DFT results

LAK ΔSCF on r2SCAN geometries run on a-InZnO (In:Zn = 1:5), Zn atom (neighbours O at 1.87, 1.92, 2.11 and 2.17 Å; nearest metal Zn at 3.07 Å; 2.75 Å from the defect) at interstitial H (charge +1; as a hydroxyl; nearest metals Zn at 2.3 Å, Zn at 2.4 Å, Zn at 2.8 Å, Zn at 2.8 Å and Zn at 2.8 Å) (remark: not checked against measurements; a learned potential made the glass; without the cell's charged background, about 0.2 eV higher per unit of positive charge) finished: core-level Zn 2p binding-energy shift (relative to its element's mean in the defect-free film) = 0.52 eV
LAK ΔSCF on r2SCAN geometries run on amorphous In-Ga-Zn oxide (In:Ga:Zn = 2:1:3), Zn atom (neighbours O at 1.98, 1.99 and 2.00 Å; H at 1.61 Å; nearest metal Zn at 2.71 Å; 1.61 Å from the defect) at interstitial H (charge -1; as H on metal; nearest metals Zn at 1.6 Å, In at 1.9 Å, In at 3.1 Å, In at 3.3 Å and Zn at 3.5 Å) (remark: not checked against measurements; a learned potential made the glass; usually not the lowest form at this charge; without the cell's charged background, about 0.2 eV higher per unit of positive charge) finished: core-level Zn 2p binding-energy shift (relative to its element's mean in the defect-free film) = 0.09 eV